Computed values

Br in place of one Mo atom 3.1 Å below the Si-terminated tetragonal MoSi2(112) surface (Br relaxes off the site) was studied in r2SCAN+rVV10 on rescaled rev-vdW-DF2 geometries (remark: the same calculation in rev-vdW-DF2 missed its lab check on pure metals; metastable, as a structure with a displaced host atom lies over 1 eV lower), where its substitution energy (Br taken from gaseous HBr minus ½ H2, Mo returned to solid Mo) equals 6.77 eV. Within r2SCAN+rVV10 on rescaled rev-vdW-DF2 geometries, Ni in place of one Co atom 0.7 Å below the Si-terminated CoSi2(111) surface (remark: the same calculation in rev-vdW-DF2 missed its lab check on pure metals; the thin clean slab is slightly more stable with its upper planes slid) is found to have a substitution energy (Ni taken from ferromagnetic solid Ni, Co returned to ferromagnetic solid Co) of -0.34 eV and a segregation energy (from the like site 3.8 Å deep, negative if this site is favored) of -0.13 eV. the As_Al defect 4.1 Å beneath the Al/Co-terminated (110) surface of CoAl was studied in BEEF-vdW on rescaled rev-vdW-DF2 geometries (remark: the same calculation in rev-vdW-DF2 missed its lab check on pure metals), where its substitution energy (As taken from gaseous AsH3 minus 3/2 H2, Al returned to solid Al) equals 0.74 eV. Within r2SCAN+rVV10 on rescaled rev-vdW-DF2 geometries, P in place of one Cu atom 2.1 Å below the Cu(111) surface (remark: the same calculation in rev-vdW-DF2 missed its lab check on pure metals) is found to have a substitution energy (P taken from gaseous PH3 minus 3/2 H2, Cu returned to solid Cu) of -0.04 eV and a segregation energy (from the like site 4.1 Å deep, negative if this site is favored) of 0.01 eV. Within rev-vdW-DF2, Cl occupying a single Si vacancy 3.1 Å below the δ-Ni2Si(100) surface with Ni termination (lattice parameters b < a < c) (remark: this method missed its lab check on pure metals; the clean slab may be magnetic) is found to have a substitution energy (Cl taken from gaseous HCl minus ½ H2, Si returned to solid Si) of 4.13 eV. indium replacing one host atom in the outermost plane of the iridium (111) surface was studied in rev-vdW-DF2 (remark: this method missed its lab check on pure metals), where its substitution energy (In taken from gaseous InH3 minus 3/2 H2, Ir returned to solid Ir) equals -3.43 eV and its segregation energy (from the like site 4.4 Å deep, negative if this site is favored) equals -2.15 eV. O in place of one Si atom 5.0 Å below the Ni/Si-terminated NiSi(010) surface (axes b < a < c, O relaxes off the site) was studied in rev-vdW-DF2 (remark: this method missed its lab check on pure metals), where its substitution energy (O taken from gaseous H2O minus H2, Si returned to solid Si) equals 3.07 eV. Within r2SCAN+rVV10 on rescaled rev-vdW-DF2 geometries, titanium incorporated at one Si lattice site 3.2 Å beneath the Mo3Si(110) surface (Si-terminated) (remark: the same calculation in rev-vdW-DF2 missed its lab check on pure metals) is found to have a substitution energy (Ti taken from solid Ti, Si returned to solid Si) of 1.13 eV. Within RPBE on rescaled rev-vdW-DF2 geometries, the O_Ti defect 4.7 Å beneath the Si-terminated (111) surface of C54-TiSi2 (indexed with a < b < c, O off-site after relaxation) (remark: the same calculation in rev-vdW-DF2 missed its lab check on pure metals; the clean surface is partly reconstructed) is found to have a substitution energy (O taken from gaseous H2O minus H2, Ti returned to solid Ti) of 3.81 eV. Within BEEF-vdW on rescaled rev-vdW-DF2 geometries, F in place of one Mo atom 0.7 Å below the stepped Mo(321) surface (F relaxes off the site) (remark: the same calculation in rev-vdW-DF2 missed its lab check on pure metals; metastable, as the impurity lies lower away from the site) is found to have a substitution energy (F taken from gaseous HF minus ½ H2, Mo returned to solid Mo) of 0.06 eV and a segregation energy (from the like site 4.0 Å deep, negative if this site is favored) of -3.76 eV. substitutional Br on the Rh site 0.5 Å below the Si-terminated (011) surface of MnP-type RhSi (b < a < c setting, Br relaxes off-site) was studied in RPBE on rescaled rev-vdW-DF2 geometries (remark: the same calculation in rev-vdW-DF2 missed its lab check on pure metals; metastable, as the impurity lies lower away from the site), where its substitution energy (Br taken from gaseous HBr minus ½ H2, Rh returned to solid Rh) equals 1.42 eV. the IrSi(011) slab with one In atom substituted at the Ir site 0.6 Å below its Si-terminated surface (b < a < c setting, In relaxes off-site) was studied in rev-vdW-DF2 (remark: this method missed its lab check on pure metals), where its substitution energy (In taken from gaseous InH3 minus 3/2 H2, Ir returned to solid Ir) equals -1.86 eV.